| Formula | Theory | Remark | Energy of the pair of substitutional Re and a vacancy on Mo sites above the most stable state of Re there [eV] |
|---|---|---|---|
| Re diffusion along the Σ = 5 symmetrical [001] tilt boundary on the (210) plane in body-centred cubic Mo | DFT (r2SCAN) | this method missed its lab check; may depend on the cell's width | 0.60 |